orthorhombic Pt<sub>2</sub>Al(100) (Pnma, orthorhombic), t<sub>film</sub> = 8.1 Å; hybrid DFT (HSE06) (remark: doubtful: it includes the strain energy of another functional's geometry); surface energy per unit area: 2.00 J m⁻²
tetragonal CuAl<sub>2</sub>AsSe<sub>2</sub>(100) (I-4m2, tetragonal), t<sub>film</sub> = 7.9 Å; HSE12; EA: 4.11 eV
RbCrSe2 (R-3m), (11-20) surface, 7.6 Å film; hybrid DFT (HSE06); EA: 3.00 eV
hexagonal Co<sub>4</sub>PdNi(11-20) (P-6m2, hexagonal), t<sub>film</sub> = 7.6 Å; BEEF-vdW; net magnetic moment μ: 1.32 μ_B/atom
triclinic Zn<sub>3</sub>AsPO<sub>8</sub> (P1, triclinic); HSE06+BSE; reflectance at 589 nm: 8.624 %; n at 589 nm: 1.831
tetragonal La<sub>2</sub>RuAgC (P4/mmm, tetragonal), neutral La<sub>Ru</sub>, periodic cell with 30 atoms; DFT (r2SCAN); DOS near E<sub>F</sub> (about ±0.4 eV): 0.606 states/eV per atom
trigonal TiPt<sub>3</sub>Si<sub>6</sub> (P3m1, trigonal), neutral Vac<sub>Si</sub> (site 5 of 6), periodic cell with 30 atoms; MS1; DOS near E<sub>F</sub> (about ±0.4 eV): 0.371 states/eV per atom
hexagonal Mg<sub>3</sub>Pd (P6<sub>3</sub>cm, hexagonal), neutral Vac<sub>Mg</sub> (site 2 of 4), 24-atom simulation cell, Pd-rich chemical potentials; hybrid DFT (HSE06) (remark: doubtful: it includes the strain energy of another functional's geometry); E<sub>form</sub>: 0.24 eV
HfV2B6 (P6/mmm); DFT (r2SCAN); DOS near E<sub>F</sub> (about ±0.2 eV): 0.370 states/eV per atom
tetragonal InAu<sub>2</sub>Sb(110) (P4/mmm, tetragonal), t<sub>film</sub> = 5.6 Å; hybrid DFT (HSE06) (remark: doubtful: it includes the strain energy of another functional's geometry); surface energy per unit area: 0.39 J m⁻²
monoclinic Ca<sub>2</sub>Ta<sub>2</sub>O<sub>7</sub>(110) (C2/m, monoclinic), t<sub>film</sub> = 16.3 Å; hybrid DFT (HSE06); calculated bandgap: 5.69 eV
orthorhombic Ti<sub>2</sub>Co<sub>3</sub>Al(100) (Cmmm, orthorhombic), t<sub>film</sub> = 8.2 Å; N12; net magnetic moment μ: 0.00 μ_B/atom